DFT results

pair of neutral Al and Ba atoms in vacuum, lowest potential curve found, separated-atom asymptote set to zero
functional: scalar-relativistic LDA
remark: not checked against measurements
interaction energy ΔE<sub>int</sub> at 0.6 Å: 781.9 eV
interaction energy ΔE<sub>int</sub> at 0.7 Å: 474.7 eV
interaction energy ΔE<sub>int</sub> at 0.8 Å: 297.0 eV
interaction energy ΔE<sub>int</sub> at 0.9 Å: 195.9 eV
interaction energy ΔE<sub>int</sub> at 1 Å: 135.9 eV
interaction energy ΔE<sub>int</sub> at 1.1 Å: 97.47 eV

Cl substituting for Al at the (211) twin boundary in θ-CuAl2, 2.71 at/nm² of solute
functional: LAK + Landauer transport
remark: the same calculation in r2SCAN missed its lab check on pure metals' clean boundaries; may include another fault beside the boundary; the solute changed the boundary's structure; may not be converged
increase in resistance-area product over the clean boundary: 0.172 fΩ m²
RA product: 1.12 fΩ m²
average electron reflection coefficient: 51.1 %
Landauer–Büttiker conductance per unit area: 0.4562 ×10¹⁵ S/m²

SiCl2 adsorbed on Si-terminated TaSi2(10-12)
functional: detailed balance with unit sticking on r2SCAN+rVV10//rev-vdW-DF2
remark: the same calculation in rev-vdW-DF2 missed its lab check on binding energies
base-10 logarithm of the desorption rate constant in s⁻¹ at 200 °C: -7.0
base-10 logarithm of the desorption rate constant in s⁻¹ at 300 °C: -3.0
base-10 logarithm of the desorption rate constant in s⁻¹ at 400 °C: -0.1

Ru(EtCp)2 adsorbed on W(110), with half a layer of O in threefold hollows (2×1), not dissociated, surface concentration 0.88E14 cm-2
functional: r2SCAN+rVV10
shortest nonbonded C···W distance between adsorbate C and surface W: 3.13 angstrom
largest change in Ru-C bond length on adsorption: 0.018 angstrom
largest change in C-C bond length on adsorption: 0.017 angstrom

O vacancy near the amorphous Al<sub>2</sub>O<sub>3</sub>/amorphous In<sub>3</sub>GaZn<sub>2</sub>O<sub>8</sub> interface, interface 2, depth 6.7 Å into a-In<sub>3</sub>GaZn<sub>2</sub>O<sub>8</sub>, 4 indium neighbors
functional: HISS
remark: one site in one model; one charge is only metastable; the glass itself may hold the carrier; the defect moves or rebonds away from this site; not converged with the cell's size; a lower structure may be missing; the same calculation in HSE06 missed its lab check
(+2/0) charge transition level above the VBM of amorphous In<sub>3</sub>GaZn<sub>2</sub>O<sub>8</sub>: 3.55 eV

wurtzite-structure AlN containing 16.7 at.% zinc and 16.7 at.% silicon relative to total cations, (0001) film, ε<sub>xx</sub> = ε<sub>yy</sub> = +3%, single SQS cell (Al<sub>32</sub>Zn<sub>8</sub>Si<sub>8</sub>N<sub>48</sub>)
functional: DFT (PBEsol)
remark: the same calculation in HSE06 missed its lab check
calculated band gap (counting any defect levels): 2.38 eV

5-atom Au cluster on a single sheet of h-BN, prior to any reaction with the substrate
functional: rev-vdW-DF2
remark: the same calculation in r2SCAN+rVV10 missed its lab check
energy of the heaped or upright form less the flat-lying form: 0.08 eV

β-Si<sub>3</sub>N<sub>4</sub>, (P<sub>Si</sub>–Ge<sub>Si</sub>) defect complex, charge +1, atom: Ge with 4 N at 1.81 to 1.88 Å, part of the defect
functional: r2SCAN ΔSCF
remark: such values missed their lab check
Ge 2p core-level binding energy shift relative to substitutional Ge on the Si site in charge state 0: 0.68 eV
initial-state Ge 2p binding-energy shift with respect to the Ge_Si defect with charge 0: 0.68 eV
final-state contribution to the Ge 2p core-level shift relative to Ge on the Si site in charge state 0: 0.00 eV